Simulation summary

Within PBEsol, As<sub>3</sub>CsMgZn<sub>3</sub> (Pmm2, No. 25) is found to have a lowest zone-centre optic mode frequency (negative when imaginary) of -31.07 cm^-1, a strong-absorption onset (α = 10 μm⁻¹) of 1.927 eV, a reflectance R at λ = 589 nm of 40.99 %, a refractive index at 589 nm of 4.435, an Im(ñ) at 589 nm of 0.725 and a refractive index at 193 nm of 0.894.